* Ba2N6IBr (Pm): HSE06 hybrid DFT average I-site bond length (16 nearest neighbors) 3.664 Å